Simulation summary

Crystal; Symmetry; System; Method; Remark; Result
GaBP₂; P3m1; uniaxial [0001] strain of +2%; SCAN; -; "elastic strain energy 5.818 meV per atom; σ (uniaxial, tension positive) 5.926 GPa"
Co₂AgCu₂; C2/m; uniaxial [001] strain of -1%; EAM (force field); -; "elastic strain energy 0.174 meV per atom; σ (uniaxial, tension positive) -0.422 GPa"
CuAu-ordered Ga₀.₅Al₀.₅N; -; +1.5% shear deformation between [110] and [001]; GGA-PBEsol; -; "elastic strain energy 1.246 meV per atom; τ 2.448 GPa"
MgZnO2; R-3m; +1.6% biaxial strain in the (0001) plane; rigid-ion Morse (force field); -; "elastic strain energy 5.261 meV per atom; average in-plane stress (tensile positive) 5.521 GPa"
MgZn₅O₆; P3m1; +3% biaxial strain parallel to (101̄0); GGA-PBEsol; -; "elastic strain energy 12.02 meV per atom; average in-plane stress (tensile positive) 5.533 GPa"
Pb7SeTe6; C2/m; +0.8% biaxial strain in the (001) plane; GGA-PBEsol; -; "elastic strain energy 0.977 meV per atom; average in-plane stress (tensile positive) 0.602 GPa"
BiTeI; -; atomically thin sheet, under an in-plane biaxial strain of -1%; BLYP; -; "elastic strain energy 1.084 meV per atom; average in-plane stress (tensile positive) -0.351 N/m"
SrTiO₃; Amm2; -2% biaxial strain parallel to (010); GGA-PBEsol; doubtful; "elastic strain energy 11.96 meV per atom; average in-plane stress (tensile positive) -8.342 GPa"
MnFe6Co; P4/mmm; -1% biaxial strain in the (001) plane; MEAM (force field); -; "elastic strain energy 1.363 meV per atom; average in-plane stress (tensile positive) -1.821 GPa"
WS₂; P6₃/mmc; under uniaxial strain of +4.5% in the [11̄00] direction, other dimensions fixed; GFN1-xTB (tight binding); -; "elastic strain energy 19.80 meV per atom; σ (uniaxial, tension positive) 7.831 GPa"
alpha-Bi₂Se₃; -; +2% biaxial strain parallel to (0001); GFN1-xTB (tight binding); -; "elastic strain energy 4.718 meV per atom; average in-plane stress (tensile positive) 1.426 GPa"
hexagonal perovskite CsMgCl₃; -; +0.5% biaxial strain parallel to (0001); PBEsol+D3(BJ); -; "elastic strain energy 0.064 meV per atom; average in-plane stress (tensile positive) 0.249 GPa"
insoluble anhydrite (CaSO₄); -; +0.5% biaxial strain parallel to (100); GGA-PBEsol; -; "elastic strain energy 0.145 meV per atom; average in-plane stress (tensile positive) 0.842 GPa"
Ti₂W₂Cu; Cm; uniaxial [010] strain of +1%; MACE-MPA-0 (machine-learned potential); -; "elastic strain energy 0.587 meV per atom; σ (uniaxial, tension positive) 1.227 GPa"
spinel CdGa2O4; Fd-3m; -0.5% biaxial strain in the (001) plane; GFN1-xTB (tight binding); -; "elastic strain energy 0.149 meV per atom; average in-plane stress (tensile positive) -0.394 GPa"
ordered SnS₁.₇₅Se₀.₂₅; Cm; uniaxial [001] strain of -1%; PET-OMat-S+D3(BJ) (machine-learned potential); -; "elastic strain energy 0.815 meV per atom; σ (uniaxial, tension positive) -1.113 GPa"
SbNbC₂; -; atomically thin sheet, ε_yy = +2.4%, other strain components zero, y in-plane and ⊥ shortest lattice vector; SevenNet-0 (machine-learned potential); -; "elastic strain energy 3.864 meV per atom; uniaxial membrane stress (negative in compression) 1.992 N/m"
tetragonal WSi2; I4/mmm; +2% biaxial strain in the (001) plane; MACE-MPA-0 (machine-learned potential); -; "elastic strain energy 21.67 meV per atom; average in-plane stress (tensile positive) 12.41 GPa"
ordered Ga₀.₅Al₀.₅P₀.₃₇₅As₀.₆₂₅; Pm; uniaxial [010] strain of +0.8%; PET-OMat-S (machine-learned potential); -; "elastic strain energy 0.462 meV per atom; σ (uniaxial, tension positive) 0.836 GPa"
Sr3Hf3Al16; C2/m; -2% biaxial strain in the (001) plane; GGA-PBE; doubtful; elastic strain energy 7.634 meV per atom
BiSb₃Te₆; Cm; +2% biaxial strain parallel to (001); PBE+D3(BJ); -; "elastic strain energy 3.581 meV per atom; average in-plane stress (tensile positive) 0.828 GPa"
ordered Ge₀.₆Si₀.₄; R3m; -1.5% biaxial strain parallel to (100); GGA-PBEsol; -; "elastic strain energy 5.838 meV per atom; average in-plane stress (tensile positive) -2.907 GPa"
ordered Zr₀.₅Ti₀.₅O₂; Cmmm; +3.6% biaxial strain in (001), no Poisson relaxation; PET-MAD-S 1.6 (machine-learned potential); -; "elastic strain energy 38.91 meV per atom; average in-plane stress (tensile positive) 13.53 GPa"
MnFe₇B₄; Cmm2; +2.4% biaxial strain in (001), no Poisson relaxation; MACE-MPA-0 (machine-learned potential); -; "elastic strain energy 16.23 meV per atom; average in-plane stress (tensile positive) 11.46 GPa"